Computed values

SnSi2O6 in #21, P2 order with 67% unlike pairs / GGA-PBEsol (remark: doubtful: a label or description may not fit the structure that was computed) / configurational energy relative to the ordered C222 structure containing 67% unlike pairs 16.47 meV per atom